Simulation summary

Formula	Symmetry	Functional	Remark	Formation energy [eV/atom]
Fe2Pt3Ni3	P4mm	PBE	doubtful: it includes the strain energy of another functional's geometry	-0.13